W<sub>3</sub>Ir in Pm-3n was studied in r²SCAN, where its average volume per atom equals 15.5 A^3/atom.
Within SevenNet-l3i5 (machine-learned potential), Zn2LaAs2 in P-3m1 is found to have a min. optical phonon freq. at Γ (imag. as negative) of 62.89 cm⁻¹.